Task: estimate the r²SCAN+U result for Mn2O3 in R-3.
Answer: ΔE$_f$ -1.95 eV per atom
In the lab, Mn2O3 (phase not stated) shows a formation enthalpy of -959.7 kJ/mol (298 K).

Task: estimate the r²SCAN result for dry ice (CO$_2$).
Answer: calculated bandgap 7.52 eV

Task: estimate the r²SCAN result for CuAlS$_2$ in Pmc2$_1$.
Answer: total magnetic moment per atom 0.00 Bohr magnetons per atom

Q: What does r²SCAN+rVV10 give for FeCN$_3$H$_6$S$_2$ in C2/c?
A: The V/N is 12.0 Å³/atom.

Task: estimate the r²SCAN result for ReN in P63/mmc.
Answer: ΔE$_f$ -0.01 eV per atom

Task: estimate the r²SCAN result for ZrW$_4$B$_5$ in Cmcm.
Answer: density ρ 13.52 g/cm^3, decomposition energy (negative if stable) 83 meV per atom, energy of cohesion 7.31 eV per atom and total density of states (TDOS) at E$_F$ 0.31 per eV per atom

Task: estimate the r²SCAN result for Ti$_2$FeRh$_4$AlB$_2$ in P4/mbm (remark: the magnetic order is undecided).
Answer: largest atomic magnetic moment 0.89 μB, μ$_{0M}$ 0.03 T, abs(P(E$_F$)) 32 % and energy by which FM order is favored over the best competing order 2.4 meV per magnetic atom

Q: What does r²SCAN give for OsBeSi in Pnma?
A: The ΔE$_f$ is -0.46 eV per atom.

Task: estimate the r²SCAN+U result for Ca$_4$V$_3$O$_7$ in Immm.
Answer: rigidity modulus 77 GPa and Young's modulus (Y) 192 GPa

Task: estimate the r²SCAN result for Zr$_2$Zn$_2$Sn in Cm (remark: the magnetic order is undecided).
Answer: largest atomic magnetic moment 0.12 μB, μ$_{0M}$ 0.00 T, abs(P(E$_F$)) 2 % and energy by which FM order is favored over the best competing order 1 meV per magnetic atom

Q: What does r²SCAN give for InTaN in Pmc2$_1$?
A: The ΔE$_f$ is -0.86 eV per atom.

Task: estimate the r²SCAN+rVV10 result for Ta5O7 in P4/mmm.
Answer: rigidity modulus 113 GPa and Young's modulus (Y) 294 GPa

Q: What does r²SCAN give for Sr$_2$Ca$_3$O$_5$ in C2/m?
A: The calculated bandgap is 3.99 eV.

Q: What does r²SCAN+rVV10 give for Mg$_9$N$_2$Te$_6$ in Fm$\bar{3}$m?
A: The ΔE$_f$ is -0.96 eV per atom.

Q: What does r²SCAN give for P$_2$O$_5$ in C2/c?
A: The total magnetic moment per atom is 0.00 Bohr magnetons per atom.

Task: estimate the r²SCAN+rVV10 result for Ni$_2$GaAlS$_5$ in Cm.
Answer: calculated E$_g$ (direct) 0.63 eV